First-principles data

We ran PBEsol on tetragonal ZrMoAl₆ (space group No. 123) and found that its heat of formation is -0.38 eV/atom.